1. SrCeV$_{2}$O$_{8}$ [P2$_{1}$/c, monoclinic]: r²SCAN+U net magnetic moment 0.00 μB/atom
2. Au$_{2}$Sn$_{2}$Si$_{3}$P$_{6}$ [I$\bar{4}$2m, tetragonal]: r²SCAN+rVV10 net magnetic moment 0.00 μB/atom
3. LiGaTiSiO$_{6}$ [Cm, monoclinic]: PBEsol net magnetic moment 0.00 μB/atom
4. Rb2CdZn2GeTe6 [P212121]: r2SCAN net magnetic moment 0.00 μB/atom
5. Sb$_{2}$O$_{3}$Cl$_{3}$ [R32, rhombohedral]: r²SCAN+rVV10 net magnetic moment 0.00 μB/atom
6. NaW$_{2}$SbO$_{8}$ [C2, monoclinic]: r²SCAN+rVV10 net magnetic moment 0.00 μB/atom
7. LiO$_{3}$ [Imm2, orthorhombic]: r2SCAN net magnetic moment 0.00 μB/atom
8. (OF$_{2}$)(PF$_{5}$) [P1, triclinic]: r²SCANh net magnetic moment 0.00 μB/atom